At the LDA level, Hf0.5Zr0.5O2:Ca (Pca2₁, 3.12% cation-site substitution, 1.56% of O sites vacant for charge balance) ((001) film at -1% biaxial strain, one quasi-random Zr16Hf15CaO63 cell, uniform polarization reversal through the tetragonal structure) (remark: not checked against measurements) shows a ΔEsw (switching barrier) of 43.4 meV per formula unit, an E_reversed − E_initial (dopants fixed in place) of 18.0 meV per formula unit and a c-axis spontaneous polarization, half the polarization change on switching of 53.6 μC/cm².
According to r2SCAN+rVV10, the reaction Mo(C6H6)2 → Mo(C6H6)* + C6H6 at a full inhibitor layer of acetic acid (bound by AcOH + NH2* → C2H3O2* + NH3; 4.3 per nm²) on NH2/NH-terminated amorphous Si3N4 (4.3 NH2/nm², 4.3 NH/nm²) (1.16 nm² cell) (remark: not checked against measurements; a structure isn't fully relaxed; from a constrained structure, not a true saddle; its edge-sharing tetrahedra may be unusually reactive; one patch of a glass that a learned potential made; the slab has a lower form; the true top may be higher) has a transition-state energy relative to the separated reactants of 0.47 eV and an increase in TS energy caused by the inhibitor, relative to the uninhibited surface, each at its best site of -0.79 eV.
According to HSE06//r2SCAN+rVV10, a-Al2O3 with surface OH (rearranged structure) after OH → Br exchange at 5.4 sites/nm² (1.11 nm² cell) (remark: a rebuilt layer, which a real surface needn't reach; one patch of a glass that a learned potential made) has a highest occupied state of the slab's upper half relative to the vacuum level of -7.91 eV and a CBM of the slab's upper half vs. vacuum of -3.27 eV.
At the HSE06-D3(BJ)//r2SCAN+rVV10 level, the reaction Si* + TaCl5(g) → [1 Ta in Si's place, with 1 Cl adsorbed]* + SiCl4(g) at a top Si atom (originally bonded to 4 O) on amorphous SiO2 bearing 1.4 free OH groups per nm² (1.45 nm² cell) (remark: not checked against measurements; one patch of a glass that a learned potential made; the site is in a strained three-membered ring; the surface is metastable, as it has a lower form) shows a ΔE_conv of -0.35 eV.
At the r2SCAN level, the Σ21 (4-21)[11-2] symmetric tilt grain boundary in rock-salt TiC shows a nearest-neighbor C-C distance (shortest) of 1.38 Å, a minimum C-Ti internuclear distance of 1.96 Å and a nearest-neighbor Ti-Ti distance (shortest) of 2.69 Å.
According to transition-state theory on optB88-vdW//r2SCAN+rVV10, MoF6 adsorbed on bare copper(111) (0.88 nm² cell, gas at 10 Pa) (remark: not checked against measurements) has a log10(θ) at adsorption-desorption equilibrium for the intact molecule, 250 °C, reactions ignored of -2.1.
At the r2SCAN+rVV10 level, Hf(OtBu)4 adsorbed on W(110), with half a layer of O in threefold hollows (2×1) (coverage 0.59 per nm², intact) (remark: at best metastable, as a reacted form is lower in r2SCAN+rVV10) shows an E_def,surf of 0.66 eV, an E(adsorbate in adsorbed geometry) − E(relaxed free adsorbate) of 2.23 eV, a ΔE_int of the deformed adsorbate and slab of -4.29 eV and a nonlocal dispersion contribution to the adsorption energy of -1.65 eV.
At the optB88-vdW//r2SCAN+rVV10 level, the reaction HfCpCl3 → Hf(C5H5)Cl2* + Cl* (HfCpCl3 = trichloro(cyclopentadienyl)hafnium) on bare C54 TiSi2(001) surface (1.57 nm² cell) (remark: not checked against measurements; other bonds change too; the slab has a lower form) shows a reaction energy from the separated reactants to the adsorbed products of -3.15 eV.
According to RPBE//r2SCAN+rVV10, the reaction H* + H* → H2(g) (recombinative desorption) at neighbouring atoms of two dimers in one row (Si-H and Si-H) on Si(001)-(2×1)-H surface with the in-plane lattice strained −3.0% from its unstrained value (2.22 nm² cell) (remark: not checked against measurements) has a reaction energy with products at infinite separation of 2.13 eV, a reaction energy to the adsorbed products, before desorption of 2.15 eV and an energy needed to release the adsorbed product into the gas phase of -0.02 eV.
According to RPBE//rev-vdW-DF2, adsorbed HCN on N/Ti-terminated TiN(100) (remark: the same calculation in rev-vdW-DF2 missed its lab check) has a chemisorption or physisorption energy (negative if bound) of -0.07 eV and a formation energy (gas-phase references: CH4, NH3, H2) of 3.13 eV.
At the ωB97X-D3(BJ) level, the product complex of the gas-phase ligand exchange Al(CH3CH(CH3)O)(CH3)2 + AlH3 → AlH(CH3CH(CH3)O)(CH3) + AlH2(CH3) (singlet) shows a r_Al–C (bond formed during the reaction) of 1.95 Å and a Mayer bond index of the Al-C bond that the reaction creates of 1.11.
According to HSE06 on r2SCAN geometries, a Ga atom (neighbours O at 1.81, 1.83, 1.89 and 1.89 Å; nearest metal Ga at 2.99 Å; 4.85 Å from the defect) at an O vacancy holding one H (charge 0; as H on metal; the missing O was bonded to 2 Ga; nearest metals Ga at 1.6 Å, Ga at 1.9 Å, Ga at 2.6 Å, In at 3.2 Å and Ga at 3.5 Å) in amorphous In-Ga oxide (In:Ga = 1:2) (remark: a learned potential made the glass; it may ionize in a larger cell; this form is never the stable one in HSE06) has a s-channel spin population in the atom's projector augmented-wave sphere of 0.004 electrons, a np↑ − np↓ within the atomic PAW sphere of 0.003 electrons and an atomic d spin population ρd within the PAW radius of 0.001 electrons.